DFT-HSE06 run on cubic RhMnTiGe (F-43m) finished: Poisson's ratio (Hill average) = 0.252, longitudinal speed of sound in a polycrystal = 6.771 km/s, transverse speed of sound in a polycrystal = 3.901 km/s, elastic Debye temperature = 548.1 K